Computed values

Compound & Space group & System & Theory & Remark & Result \\
\hline
molybdenum & - & - & r2SCAN & - & formation energy 0.00 eV/atom \\
Sc2GeSiO2 & P-4m2 & spin-orbit: if heavy & phonons alone in r2SCAN, at 300 K & - & phonon-limited resistivity at 300 K in r2SCAN, with any correction for spin-orbit coupling 13.11 μΩ cm; mean free path of electrons at 300 K in r2SCAN, with any correction for spin-orbit coupling 11.5 nm \\
monoclinic As1 Se4 Te1 & C2/m, no. 12 & - & r2SCAN+rVV10 & - & spin polarisation of the current, negative for the minority spin 0.00 %; root-mean-square Fermi velocity 4.93 10⁵ m/s; lowest plasma frequency of any direction 2.94 eV; resistivity times mean free path 22.5 10⁻¹⁶ Ω m²; resistivity times mean free path, along the best axis 20.0 10⁻¹⁶ Ω m²; resistivity times mean free path, along the worst axis 27.1 10⁻¹⁶ Ω m² \\
tetragonal Bi1 Ca6 Cl1 F10 S2 & I4mm, no. 107 & - & HSE06 with spin-orbit coupling & - & band gap with spin-orbit coupling in HSE06 0.59 eV; spin splitting at the valence edge in HSE06 109 meV; linear coefficient of the valence edge's spin splitting in HSE06 2.91 eV Å; share of Rashba's pattern in the valence edge's spins in HSE06 91 %; share of the valence edge's spins on one axis in HSE06 79 %; overall share of the valence edge's spins on one axis in HSE06 50 % \\
triclinic F2 Mg3 O10 S6 Si4 W3 & P1̄, no. 2 & - & DD-r2SCANH with spin-orbit coupling & - & excess of the least direct gap over the band gap by DD-r2SCANH 0.47 eV \\
orthorhombic gadolinium titanium niobate & Pna2₁, no. 33 & - & r2SCAN & - & density 6.10 g/cm³; energy above competing phases 4 meV/atom; cohesive energy 6.96 eV/atom \\
AlRe3O12 & C2/c & - & r2SCANh & - & volume 18.1 Å³/atom \\
GaPHI & P3m1 & - & r2SCAN with independent particles and HSE06's gap, where absorption reaches 1 per μm & 1.31 eV above the gap & photon energy at which absorption reaches 1 per μm 2.79 eV \\
triclinic As1 Cd1 In3 Se4 & P1, no. 1 & - & r2SCAN+rVV10 & without LO-TO splitting & highest zone-center phonon frequency 230 cm-1 \\
tetragonal Ca1 Li1 O1 & P4/nmm, no. 129 & - & r2SCAN & - & bulk modulus 58 GPa \\
hexagonal Ra1 Se3 Zr1 & P6₃cm, no. 185 & temperature: 300 & Boltzmann equation in r2SCAN+rVV10 & - & mean width of the phonons, as a share of their frequency, at 300 K by the Boltzmann equation in r2SCAN 8.44 % \\
monoclinic Gd5 O12 Sc3 & P2₁/c, no. 14 & - & r2SCAN & - & lowest optical vibration at Γ -31 cm⁻¹ \\
monoclinic ruthenium tetraphosphide & - & - & G₀W₀@r2SCAN, with spin-orbit coupling where it matters, at 300 K & - & density-of-states mass of the holes by G0W0 2.35 mₑ \\
rhombohedral Ge1 Sc2 Se4 & R3̄m, no. 166 & - & HSE06 & - & least vertical distance from the electrons' band to the next, near its edge, in HSE06, up to 5 eV 0.16 eV; limited density-of-states mass of the electrons in HSE06 0.34 mₑ \\
BiScS3 & Pnma & (121) surface & r2SCAN & - & surface energy 0.60 J/m2 \\
orthorhombic As4 Ga2 Mg1 Si1 (120) surface & P222₁, no. 17 & - & r2SCAN+rVV10 & - & ionization energy 5.29 eV \\